First-principles data

Within r2SCAN+SOC, Y substituting for Sc in Sc2RhGa8 (space group Cmmm) (1 in 6) is found to have a density of states within about 0.4 eV of the Fermi level of 0.305 states/eV per atom.

Neutral antisite gallium on the gold sublattice in tetragonal AuGa2Se4 (space group P-42m, #111) (calculated in a cell of 28 atoms) was studied in DFT-PBEsol, where its density of states within about 0.4 eV of the Fermi level equals 0.328 states/eV per atom.

Within BEEF-vdW, cubic PdSe2 (space group Pa-3, #205) is found to have a density of states within about 0.4 eV of the Fermi level of 0.593 states/eV per atom.

A neutral tantalum vacancy defect in trigonal K3Ta2FeO9 (space group P-3m1, #164) (calculated in a cell of 30 atoms) was studied in DFT-PBEsol (remark: doubtful: the cell isn't fully relaxed), where its density of states within about 0.4 eV of the Fermi level equals 0.379 states/eV per atom, its spin polarisation near the Fermi level equals -55.99 %, its net spin moment of the cell equals 11 μB and its largest spin moment on one atom equals 2.084 μB.

Within DFT-r2SCAN, orthorhombic Ru3Co5 (space group Pmm2, #25) is found to have a density of states within about 0.4 eV of the Fermi level of 1.042 states/eV per atom, a spin polarisation near the Fermi level of -26.80 % and a largest spin moment on one atom of 1.941 μB.

Within DFT-r2SCAN, the neutral oxygen interstitial in tetragonal ordered Ba0.5Sr0.5Zn (space group P4/mmm, #123) (calculated in a cell of 32 atoms) is found to have a density of states within about 0.4 eV of the Fermi level of 0.733 states/eV per atom.

Within r2SCAN+SOC, Sc substituting for Sn in Cu3Sn (space group P63/mmc) (1 in 6) is found to have a density of states within about 0.4 eV of the Fermi level of 0.299 states/eV per atom.

A neutral Pd-on-Mg antisite in MgScPd6 (space group P4/mmm) (32-atom cell) was studied in DFT-HSE06, where its density of states within about 0.4 eV of the Fermi level equals 0.573 states/eV per atom.

trigonal WSi2C3 (space group P3m1, #156) was studied in DFT (LDA), where its density of states within about 0.4 eV of the Fermi level equals 0.304 states/eV per atom.

Ga substituting for Al (next to 9 Al and 3 Cr) in Cr5Al8 (space group R3m) (1 in 16) was studied in optPBE-vdW, where its density of states within about 0.4 eV of the Fermi level equals 0.851 states/eV per atom, its spin polarisation near the Fermi level equals -1.32 %, its net spin moment of the cell equals 4.26 μB and its largest spin moment on one atom equals 0.845 μB.

Within DFT-r2SCAN, BaMg2AgGe (space group I4mm) is found to have a density of states within about 0.4 eV of the Fermi level of 0.420 states/eV per atom.

ZrWCoSi2 (space group I-4m2) was studied in rev-vdW-DF2, where its density of states within about 0.4 eV of the Fermi level equals 0.886 states/eV per atom, its spin polarisation near the Fermi level equals -18.99 % and its largest spin moment on one atom equals 0.801 μB.

tetragonal CuIn2 (space group I4_1/acd, #142) was studied in DFT-PBEsol, where its density of states within about 0.4 eV of the Fermi level equals 0.303 states/eV per atom.

Mg4In2N (space group I41/amd) was studied in DFT-PBEsol, where its density of states within about 0.4 eV of the Fermi level equals 0.177 states/eV per atom.

monoclinic ordered Hf0.5Ti0.5Au (space group C2/m, #12) was studied in HISS, where its density of states within about 0.4 eV of the Fermi level equals 0.329 states/eV per atom, its spin polarisation near the Fermi level equals -5.21 %, its largest spin moment on one atom equals 1.397 μB and its energy of mixing from TiAu and HfAu in the Pmma structure equals -110.7 meV/atom.

A neutral arsenic vacancy defect (site 1 of 2) in orthorhombic ordered YAs0.75Sb0.25 (space group Cmmm, #65) (calculated in a cell of 32 atoms) was studied in r2SCAN+SOC, where its density of states within about 0.4 eV of the Fermi level equals 0.163 states/eV per atom.

MnPd14Ga (space group P4/mmm) was studied in DFT-HSE06, where its density of states within about 0.4 eV of the Fermi level equals 0.502 states/eV per atom, its spin polarisation near the Fermi level equals -44.12 % and its largest spin moment on one atom equals 4.441 μB.

A substitutional cadmium impurity at the arsenic site in cubic Cu3AsS4 (space group P-43m, #215) (1 in every 4 substituted) was studied in OFR2, where its density of states within about 0.4 eV of the Fermi level equals 0.471 states/eV per atom.

Within DFT-PBEsol, a substitutional bismuth impurity at the tantalum site in trigonal TaVN (space group P3m1, #156) (1 in every 9 substituted) is found to have a density of states within about 0.4 eV of the Fermi level of 0.598 states/eV per atom.

A neutral H interstitial in PtNi4 (space group I4/m) (30-atom cell) was studied in vdW-DF-C09, where its density of states within about 0.4 eV of the Fermi level equals 1.489 states/eV per atom, its spin polarisation near the Fermi level equals -52.41 %, its net spin moment of the cell equals 16.44 μB and its largest spin moment on one atom equals 0.641 μB.

hexagonal Pt2SnBi (space group P-6m2, #187) was studied in DFT-r2SCAN, where its density of states within about 0.4 eV of the Fermi level equals 0.408 states/eV per atom.

Within DFT-PBEsol, rhombohedral Pd6Ga6Al2Cd (space group R-3, #148) (remark: doubtful) is found to have a density of states within about 0.4 eV of the Fermi level of 0.273 states/eV per atom.

A substitutional titanium impurity at the hafnium site (3-fold site) in hexagonal ordered Hf2Se0.5S0.5 (space group P-6m2, #187) (1 in every 16 substituted) was studied in r2SCAN+SOC, where its density of states within about 0.4 eV of the Fermi level equals 0.472 states/eV per atom.

Within DFT-r2SCAN, a neutral Ti vacancy in Ti2PtSi2 (space group P4/mbm) (30-atom cell) is found to have a density of states within about 0.4 eV of the Fermi level of 0.525 states/eV per atom.

Within DFT-r2SCAN, a substitutional tantalum impurity at the iridium site in cubic Nb3Ir (space group Pm-3n, #223) (1 in every 8 substituted) is found to have a density of states within about 0.4 eV of the Fermi level of 0.682 states/eV per atom.

A substitutional gallium impurity at the iron site in L12 Fe3Pt (1 in every 24 substituted) was studied in DFT-PBEsol, where its density of states within about 0.4 eV of the Fermi level equals 1.181 states/eV per atom, its spin polarisation near the Fermi level equals -25.51 % and its largest spin moment on one atom equals 2.599 μB.

tetragonal Sc8As3PSb4 (space group I4/mmm, #139) was studied in DFT-r2SCAN, where its density of states within about 0.4 eV of the Fermi level equals 0.136 states/eV per atom and its energy of mixing from Sc2AsSb and Sc2PSb in the P4/mmm structure equals -0.390 meV/atom.

SrLaAs2O8 (space group I-4) was studied in DFT-HSE06, where its density of states within about 0.4 eV of the Fermi level equals 0.608 states/eV per atom.

Within DFT-PBEsol, tetragonal Hf8B5C3 (space group I4/mmm, #139) is found to have a density of states within about 0.4 eV of the Fermi level of 0.395 states/eV per atom.

Within DFT (LDA), Ge substituting for C in Ni3ZnC (space group Pm-3m) (1 in 8) is found to have a density of states within about 0.4 eV of the Fermi level of 0.518 states/eV per atom.

SrCaMoAgO6 (space group Cm) was studied in rMS-RPBEl, where its density of states within about 0.4 eV of the Fermi level equals 0.225 states/eV per atom.

Within vdW-DF-cx, hexagonal ZrTa2NbN4 (space group P-6m2, #187) is found to have a density of states within about 0.4 eV of the Fermi level of 0.249 states/eV per atom.